Calculated properties

gas-phase reaction of Pt(CH3)2(CO)2 with Cl2 giving the oxidative-addition product Pt(CH3)2Cl2(CO)2 by PW6B95-D3(BJ) on a saddle from the learned potential OrbMol-v2 (remark: not checked against measurements; DFT didn't confirm this saddle) => transition-state electronic energy relative to the separated reactants (singlet path) 104.8 kJ/mol
vapor-phase conversion of IrH(CO)4 to Ir(N(CH3)2)(CO)4 by ligand exchange with SiH3N(CH3)2 (byproduct SiH4) by r2SCAN-D4 on a saddle from the learned potential OrbMol-v2 (remark: not checked against measurements; DFT didn't confirm this saddle) => transition-state electronic energy relative to the separated reactants (singlet path) 233.5 kJ/mol